First-principles data

Within WC, NaCl-type lanthanum monosulfide is found to have an average DOS within approximately ±0.2 eV of the Fermi level of 0.529 states/eV per atom and an average Fermi velocity of 7.500 10⁵ m/s. An atomically thin sheet of Nb1 S1 Se1 was studied in r2SCAN, where its average DOS within approximately ±0.2 eV of the Fermi level equals 0.866 states/eV per atom. PtNi3GeSi3 (Pm) (at 8 GPa) was studied in PW91, where its average DOS within approximately ±0.2 eV of the Fermi level equals 0.276 states/eV per atom. CaSi (calcium monosilicide) (Fm-3m) was studied in revPBE, where its average DOS within approximately ±0.2 eV of the Fermi level equals 1.964 states/eV per atom and its average Fermi velocity equals 2.987 10⁵ m/s. Within PBEsol, N2 Nb1 Ru1 (P4/mmm) (3 GPa) is found to have an average DOS within approximately ±0.2 eV of the Fermi level of 0.542 states/eV per atom and an average Fermi velocity of 3.994 10⁵ m/s. La1 Ni3 Pb2 (P6/mmm) (4.5 GPa) was studied in PBEsol, where its average DOS within approximately ±0.2 eV of the Fermi level equals 1.077 states/eV per atom. Within PBE, B1 In1 P2 (R3m) (at the lattice parameters of GaBP2) is found to have an average DOS within approximately ±0.2 eV of the Fermi level of 0.102 states/eV per atom. Within PBE, B4 Co1 Fe1 Mo4 (P4/m) (under biaxial strain of +1% in the (110) plane) is found to have an average DOS within approximately ±0.2 eV of the Fermi level of 0.577 states/eV per atom, a spin polarisation near the Fermi level of -17.50 %, a highest spin magnetic moment among all atomic sites of 1.844 μ_B, a strain energy of 3.470 meV/atom and an average in-plane stress (tensile positive) of 5.534 GPa.